Calculated properties

With r²SCAN, we obtain for Hg₂P₃Br (Pbcn) an energy above hull of 0.0 meV/atom, a cohesive energy of 2.29 eV/atom, a density of 6.63 g/cm³ and a formation energy with spin-orbit coupling of -0.235 eV/atom.

With r²SCAN+rVV10, we obtain for K₂ReCl₅F (I4mm) an electrons per atom (filled shells, F 2p) of 5.6 and a band centre from the valence band top (filled shells, F 2p) of -4.54 eV.

Calculations on La₂AlCrS₆ (P2₁/c) with r²SCAN yield an other spins edge below the valence band top of 0.01 eV and an other spins edge above the conduction band bottom of 0.70 eV.

Calculations on RbWBr6 (C2/c) with r²SCAN+U+rVV10 shifted to the HSE06 gap yield a calculated onset above band gap of 0.31 eV, an onset of direct absorption at 10 per μm of 1.71 eV, a direct absorption at 589 nm of 16 per μm and an efficiency of an ideal solar cell 0.5 μm thick by direct absorption of 23.8 %.

Calculations on Li₄PaNp₃Te₈ (R-3m) with r²SCAN+rVV10 yield a site moments (Pa) of 1.34 μB and a site moments (Np) of 3.88 μB.

Calculations on Na₂InPuBr₆ (R3) with r²SCAN+U yield an energy of formation of -1.65 eV/atom.

Calculations on K3Ca2RuO6 (C2/m) with HSE yield a calculated band gap of 3.10 eV.

With r²SCAN, we obtain for Zr₂Co (Immm) a resistivity times mean free path along worst axis of 27.5 ×10⁻¹⁶ Ω m².

Calculations on LaOSe (I4/mmm) with r²SCAN yield a mean electron mass of 0.64 m_e.

With r²SCAN, we obtain for VNi₅Ir₆ (Immm) a plasma frequency of 4.14 eV, a rms Fermi velocity of 2.99 ×10⁵ m/s, a resistivity times mean free path of 9.48 ×10⁻¹⁶ Ω m², a lowest plasma frequency of 3.90 eV, a highest plasma frequency of 4.52 eV and a resistivity times mean free path along best axis of 8.09 ×10⁻¹⁶ Ω m².

With r²SCAN, we obtain for ScPt₂ZnGa₂ (P-3m1) a states at Fermi level with spin-orbit coupling of 0.41 per eV per atom.

With r²SCAN, we obtain for BaPdGa₄ (Pmma) an interband ε2 (3 eV) of 14 and an interband ε2 (5 eV) of 5.6.

Calculations on Ca₃GaGe₃ (Imm2) with r²SCAN yield a nearest neighbours (Ga–Ge) of 2.46 Å, a nearest neighbours (Ge–Ge) of 2.53 Å and a nearest neighbours (Ca–Ge) of 3.04 Å.

With r²SCAN, we obtain for Sc₂RuIrGa₄ (Amm2) an electrons per atom (filled shells, Sc 3d) of 1.7, a band centre from the Fermi level (filled shells, Sc 3d) of -2.14 eV, an electrons per atom (filled shells, Ru 4d) of 7.5, a band centre from the Fermi level (filled shells, Ru 4d) of -2.06 eV, an electrons per atom (filled shells, Ir 5d) of 8.1 and a band centre from the Fermi level (filled shells, Ir 5d) of -2.86 eV.

Calculations on Ca3RhSn (Fmmm) with r²SCAN (remark: metallic, and in good metals electrons carry most of the heat) yield a bulk over shear modulus of 2.20, a longitudinal sound speed of 4.08 km/s, a transverse sound speed of 2.17 km/s, a mean sound speed of 2.43 km/s, a Debye temperature of 242 K and a minimum lattice thermal conductivity of 0.53 W/(m K).

Calculations on K₃FeS₃ (P2₁/c) with r²SCAN+rVV10 yield an electrons per atom (filled shells, K 3p) of 6.0, a band centre from the valence band top (filled shells, K 3p) of -13.32 eV, an electrons per atom (filled shells, Fe 3d) of 6.3, a band centre from the valence band top (filled shells, Fe 3d) of -3.51 eV, an electrons per atom (filled shells, S 3p) of 5.1 and a band centre from the valence band top (filled shells, S 3p) of -1.61 eV.